With DFT-r2SCAN, we obtain for BaCaHf2O6 (P4mm) (P4mm order with 67% unlike pairs) (remark: doubtful: it includes the strain energy of another functional's geometry) an energy of formation of -3.7 eV/atom.
In experiments on Ni2P (P-62m), the formation enthalpy is -44.17 kcal/mol, or -0.6385 eV/atom (298 K). With SevenNet-l3i5 (machine-learned potential), we obtain for transjordanite (Ni2P) an energy of formation of -0.5 eV/atom.